Within RPBE//rev-vdW-DF2, the reaction (CH3)2NNH2* → N(CH3)2* + NH2* on Mo(110) precovered with 2.3 acac per nm² (1.75 nm² cell, acac: acetylacetonate) (remark: the layer has a lower arrangement that the search missed; any barrier to entering the layer is left out) is found to have an ETS − E(gas-phase reactant) of 1.08 eV. Within DLPNO-CCSD(T)/CBS//B3LYP-D4 plus ωB97M-V/SMD solvation, the reaction of CH3C(O)OOH with SiF3(SiH(SiH3)2) in water to give CH3COOH and SiF3(OSiH(SiH3)2) (1 molar in pure water, molecules treated as undissociated, explicit solvent omitted) (remark: checked against only a few measurements) is found to have a reaction free energy at 25 °C of -524.2 kJ mol⁻¹. the TDMAZ precursor adsorbed on clean Cu(100) (undissociated, 0.99 molecules/nm²) was studied in vdW-DF2 (remark: the same calculation in r2SCAN+rVV10 missed its lab check), where its adsorption energy E_ads (negative = exothermic) equals -1.06 eV. Within HSE06 on r2SCAN geometries, oxygen on the phosphorus sublattice at the P-core 90° Shockley partial dislocation in indium(III) phosphide in F-43m, No. 216 (Burgers vector 1/6⟨112⟩, line along ⟨110⟩, glide plane (111), core structure: glide set, with the double-period reconstruction, one defect per 16.7 Å of line) (remark: the same calculation in r2SCAN missed its lab check in Si; includes the potential of a charged line, which depends on the cell) is found to have a binding energy to the dislocation (positive = attractive) at a Fermi level 0.55 eV above the VBM of 0.87 eV and a binding energy to the dislocation (positive = attractive) at a Fermi level 1.35 eV above the VBM of 2.26 eV.